The (011) surface of LiMnPO4 (Cmcm) (ending in Li over 4 O, P and 2 Mn) was studied in r2SCAN+U, where its specific surface energy equals 0.8 J m⁻².